Computed values

1T-SnS2 monolayer, free-standing, with adjacent upper-face and lower-face S vacancies at minimum separation and one Ag atom, at its adsorption site; r2SCAN+rVV10; m_Hirshfeld(Ag) 0.06 Bohr magnetons; net spin magnetization 1 Bohr magnetons
tetragonal WSi2 (I4/mmm), Ni_i center; r²SCAN; Bader charge on Ni -2.36 e; μ(Ni) 0.0 Bohr magnetons; trace of the relaxation volume tensor 15.5 Å³; closest Ni-Si contact 2.05 Å; closest Ni-W contact 2.59 Å